Simulation summary

When decomposition of adsorbed Ru(CO)₂ to adsorbed Ru(CO) and adsorbed CO on the Ru(101̄1) surface is calculated with optB88-vdW//rev-vdW-DF2 (remark: the same calculation in rev-vdW-DF2 missed its lab check), the forward activation barrier from the adsorbed reactant is 0.31 eV.
When decomposition of adsorbed Mo(CO)₄ to adsorbed Mo(CO)₃ and adsorbed CO on the Mo(110) surface is calculated with rev-vdW-DF2 (remark: this method missed its lab check), the forward activation barrier from the adsorbed reactant is 0.21 eV.